First-principles data

[TASK] Ga dangling bond (backed by three N) with added H near the interface of Al2O3 on Al0.25Ga0.75N(0001), 0.8 Å inside Al0.25Ga0.75N from interface 1, Al2O3/Al0.25Ga0.75N on the (0001) Ga face (remark: one site in one model; a lower structure may be missing; the passivant doesn't stay bonded at the defect; the defect moves or rebonds away from this site; the same calculation in HSE06 missed its lab check): +2/0 CTL relative to the Al0.25Ga0.75N VBM = 0.92 eV